Simulation summary

We ran r2SCAN meta-GGA on NiPdCuGa in I-4m2, #119 (remark: metallic, and in good metals electrons carry most of the heat) and found that its Wiedemann–Franz estimate of κe at T = 300 K is 170 W/(m·K), its B/G is 2.99, its longitudinal speed of sound is 5.15 km/s, its transverse acoustic velocity is 2.48 km/s, its Debye sound velocity vD is 2.78 km/s, its Debye characteristic temperature is 357 K and its minimum phonon thermal conductivity is 1.0 W/(m·K).

We ran r2SCAN meta-GGA on MgNbPd6 in P4/mmm, #123 (remark: metallic, and in good metals electrons carry most of the heat) and found that its Wiedemann–Franz estimate of κe at T = 300 K is 46 W/(m·K), its B/G is 2.32, its longitudinal speed of sound is 5.10 km/s, its transverse acoustic velocity is 2.67 km/s, its Debye sound velocity vD is 2.99 km/s, its Debye characteristic temperature is 359 K and its minimum phonon thermal conductivity is 0.95 W/(m·K).

When La4RuRh2 in C2/m is calculated with r2SCAN meta-GGA (remark: metallic, and in good metals electrons carry most of the heat), the Wiedemann–Franz estimate of κe at T = 300 K is 10 W/(m·K), the B/G is 3.58, the longitudinal speed of sound is 3.24 km/s, the transverse acoustic velocity is 1.46 km/s, the Debye sound velocity vD is 1.65 km/s, the Debye characteristic temperature is 166 K and the minimum phonon thermal conductivity is 0.39 W/(m·K).

We ran r2SCAN meta-GGA on ScCoC2 in Amm2 (remark: metallic, and in good metals electrons carry most of the heat) and found that its PBEsol Wiedemann-Franz electronic thermal conductivity κel at 300 K is 24 W/(m·K), its B/G is 1.87, its longitudinal speed of sound is 8.07 km/s, its transverse acoustic velocity is 4.51 km/s, its Debye sound velocity vD is 5.02 km/s, its Debye characteristic temperature is 684 K and its minimum phonon thermal conductivity is 2.0 W/(m·K).